Simulation summary

Task: estimate the r²SCAN result for an In atom (bonded to 5 O; 3.63 Å from the defect) at interstitial H (charge -1; as H on metal; nearest metals Ga at 1.6 Å, Zn at 2.4 Å, Zn at 2.4 Å, Zn at 2.8 Å and In at 3.0 Å) in low-density non-crystalline InGaZnO4 (mass density 5.24 g/cm³) (remark: such values missed their lab check, which had only other elements; a learned potential made the glass; usually not the lowest form at this charge).
Answer: C_Q(¹¹⁵In) 263 MHz and quadrupolar asymmetry parameter η_Q 0.23

Task: estimate the HSE06 + transition-state theory with a kT/h prefactor result for Ge DB with Ge_2O backbonding near the Al2O3/Ge(001) interface (0.3 Å into the Ge from interface 2, the lower (001) face of Ge against Al2O3, total charge 0, reaction: Ge• + H2 → Ge-H + H) (remark: one path at one site in one model; the released atom ends up bonded, not free; an end point may not be fully relaxed; more than one step, with one saddle converged; not checked against measurements).
Answer: log10 of the ZPE-corrected reverse rate constant in s⁻¹ at 125 °C 4.7 and log10 of the ZPE-corrected reverse rate constant in s⁻¹ at 400 °C 8.3

Q: What does r²SCAN-D4//PBE0-D3(BJ) give for the gas-phase reaction [Sc(NHMe)3]2 → 2 Sc(NHMe)3 (remark: not checked against measurements)?
A: The dissociation enthalpy (T = 298 K) is 239.1 kJ/mol.

Q: What does ωB97M-V//ωB97X-D3(BJ) give for dissociative electron attachment to gas-phase (InCl3)2 yielding InCl3⁻ and InCl3 (remark: not checked against measurements)?
A: The thermodynamic threshold (T = 0 K) is -1.12 eV.

Task: estimate the PBEsol result for La2Ir3Ge5 in Ibam, orthorhombic (geometry optimized at the r²SCAN level, axis convention c < a < b).
Answer: ballistic-limit conductance per cross-sectional area, current crossing the (001) plane 0.242 ×10¹⁵ S/m², ballistic-limit conductance per cross-sectional area, current crossing the (100) plane 0.224 ×10¹⁵ S/m², ballistic-limit conductance per cross-sectional area, current crossing the (010) plane 0.217 ×10¹⁵ S/m², ballistic-limit conductance per cross-sectional area, current crossing the (110) plane 0.235 ×10¹⁵ S/m², ballistic-limit conductance per cross-sectional area, current crossing the (101) plane 0.239 ×10¹⁵ S/m² and ballistic-limit conductance per cross-sectional area, current crossing the (011) plane 0.246 ×10¹⁵ S/m²

Task: estimate the rev-vdW-DF2//r²SCAN+rVV10 result for the reaction Cr(acac)2* + Hacac(g) → Cr(acac)3* + H* (on O) at a top Cr atom (originally bonded to 5 O) on bare Cr2O3(01-12) (1.32 nm² cell) (remark: not checked against measurements; a state may be metastable; crowded by its periodic images).
Answer: reaction energy of ligand uptake -0.99 eV

Task: estimate the HSE06 on r²SCAN+rVV10 geometries result for a (100) superlattice of rutile TiO2 and SiO2 (7 and 1 cation planes in turn, stress-free, space group P2/m) (remark: not checked against measurements).
Answer: calculated bandgap energy 3.26 eV

Q: What does a collision-limit estimate on ωB97M(2)//PBE0-D3(BJ) give for the gas-phase reaction In(guan) → In + guan (guan: N,N'-diisopropyl-2-dimethylamidoguanidinato) (remark: not checked against measurements; spin-orbit coupling is treated only roughly)?
A: The log10(k∞,max/s⁻¹) at 200 °C is -18.9, the log10(k∞,max/s⁻¹) at 300 °C is -12.6 and the log10(k∞,max/s⁻¹) at 400 °C is -8.2.